Simulation summary

Q: What does rev-vdW-DF2 give for the band of the wag of NH2 bonded to Hf and Si (mixed with the twist of NH2 bonded to Hf and Si; the higher in wavenumber of 2 such; one mode per cell) at the reacting site before the step N-H* + N-Hf(NH2)3* → (N)2Hf(NH2)2* + NH3 (earlier: HfCl4 binds at N-H and loses Cl as HCl, then NH3 replaces the grafted group's Cl with NH2, releasing HCl (three times)) on β-Si3N4(0001) with surface densities of 6.0 nm⁻² for NH2 and 6.0 nm⁻² for NH (A_cell = 1.5 nm²) (remark: not checked against measurements)?
A: The infrared intensity (per cell, field normal to the surface) is 16 km/mol.

Task: estimate the harmonic transition-state theory on rev-vdW-DF2 result for the reaction Ir(EtCp)(chd)* → Ir(cyclo[CH2CHCHCHCHCH])(EtCp)* + H* on Ir(111) precovered with 5.6 NH per nm² (1.61 nm² cell, chd: 1,3-cyclohexadiene) (remark: this method missed its lab check on clean surfaces' barriers; counts from the reactant's rearranged layer; the search may have missed a lower arrangement of the layer; any barrier to entering the layer is left out; may be too fast, as any rise to the separated fragments isn't counted).
Answer: log10 of the reaction probability per collision from the gas (300 °C, if the layer doesn't block it) -6.9

Task: estimate the r2SCAN+rVV10 result for the ligand transfer F* + SiHCl3 → Cl* + SiHFCl2, which hands Cl to a top La atom (originally bonded to 9 F) on LaF3(0001) surface (A = 1.33 nm² per surface cell) (remark: not checked against measurements).
Answer: energy of the most strongly bound state found (relative to the separated reactants) -1.37 eV

Q: What does PBEsol on rescaled r2SCAN geometries give for a self-supporting film (orientation (110), thickness 1.91 nm) of zirconium disilicide (Cmcm) (32 atomic planes, both surfaces truncated at the Si plane 0.37 Å above the next Si plane, current in the [1-10] direction at 300 K) (remark: not checked against measurements)?
A: The ballistic conductance per width is 4.16 G₀/nm, the ballistic conductance per cross-sectional area is 0.170 ×10¹⁵ S/m², the ratio to the bulk's ballistic conductance per area is 0.703 and the ratio to the bulk's conductivity (at the same constant relaxation time) is 0.375.

Task: estimate the ωB97M-V/C-PCM//B3LYP-D4 with no outer waters and a literature proton hydration energy result for the one-electron reduction of aqueous [Cu(NH3)2(H2O)4]³⁺ to [Cu(NH3)2(H2O)4]²⁺ (remark: the same calculation in ωB97M-V/SMD missed its lab check).
Answer: standard reduction potential vs SHE 3.82 V

Q: What does hybrid DFT (HSE06) give for the Sn–vacancy complex (Sn_C–v_C) in carbon (Fd-3m) (lowest-energy configuration for each charge state)?
A: The lowest principal value of the elastic dipole (positive if it expands the crystal) (charge -2, Fermi level at the valence band top) is 2.1 eV, the middle principal value of the elastic dipole (positive if it expands the crystal) (charge -2, Fermi level at the valence band top) is 48.9 eV and the highest principal value of the elastic dipole (positive if it expands the crystal) (charge -2, Fermi level at the valence band top) is 48.9 eV.

Task: estimate the rev-vdW-DF2 result for Rh(CH2CHCH2)(CO)2* ⟶ Rh(CH2CHCH)(CO)2* + H* on a 20.2 nm⁻² Rh-precovered, Si-terminated RhSi(011) surface (MnP type, b < a < c) (lateral cell area: 1.58 nm²) (remark: this method missed its lab check on clean surfaces' barriers; the barrier may be too high, as the path starts above the reactants' lowest state; it binds differently on the clean surface).
Answer: energy of the transition state less that on the clean surface, both relative to the gas -2.24 eV

Task: estimate the HSE06 on r2SCAN geometries result for an In atom (bonded to 6 O; 3.08 Å from the defect) at two interstitial H from a split H2 (charge 0; as one H on metal and a hydroxyl; the metals nearest to either H are In at 1.9 Å, In at 2.1 Å, In at 2.6 Å, In at 2.6 Å and In at 3.1 Å) in amorphous In2O3 (remark: such values missed their lab check, which had only other elements; a learned potential made the glass; includes a lasting rearrangement of the glass).
Answer: quadrupole coupling C_Q of ¹¹⁵In -233 MHz

Q: What does DFT (r2SCAN) give for monoclinic P21/c HfO2 with 6.25% cation-site Lu doping and 1.56% of O sites vacant for charge compensation (Hf30Lu2O63 SQS supercell, one configuration, matched to the polar phase's (001) plane at -2% biaxial strain, own lowest-energy orientation) (remark: not checked against measurements)?
A: The mean static permittivity (at fixed strain) is 16.5, the static permittivity normal to the film (at fixed strain, with its long axis along the film's normal and its twofold axis in the film's plane) is 14.6, the mean optical permittivity is 4.53, the lowest principal static permittivity (at fixed strain) is 14.1, the middle principal static permittivity (at fixed strain) is 17.5 and the highest principal static permittivity (at fixed strain) is 18.1.

Task: estimate the r2SCAN+rVV10 result for Mg on B's site beside a vacancy of N in free-standing monolayer h-BN (remark: depends on the cell's size; not checked against measurements).
Answer: formation energy when neutral (from hcp Mg, α-B and N2 gas) 8.07 eV

Q: What does PBEsol (partly with r2SCAN force constants) + T-matrix and Boltzmann transport give for a Sn atom occupying a Zn lattice site (Sn_Zn) in zinc blende ZnTe (1×10²⁰ cm⁻³ neutral defects, tin relaxed off-site into a vacancy–interstitial-like configuration) (remark: the same calculation in r2SCAN missed its lab check)?
A: The lattice thermal conductivity at 300 K (with only the defect's mass change) is 19.0 W/(m K) and the lattice thermal conductivity at 300 K (with only the defect's force-constant change) is 8.53 W/(m K).

Q: What does hybrid DFT (HSE06) give for B on Si's site next to P on Si's site in Si2N2O (Cmc21) (charge +1, spin 1/2, about C1 symmetry, nucleus: Si with 1 O at 1.60 Å and 3 N at 1.70 to 1.81 Å, 1.81 Å from the atom with the most spin) (remark: not fully relaxed)?
A: The net spin on the atom (in its Voronoi cell) is -0.003 electrons, the net s spin on the atom (in its PAW sphere) is -0.003 electrons, the net p spin on the atom (in its PAW sphere) is -0.009 electrons and the net d spin on the atom (in its PAW sphere) is 0.002 electrons.